We ran PET-OMat-S (machine-learned potential) on Hg₃SSeTe (space group P3m1) and found that its bulk modulus is 40 GPa.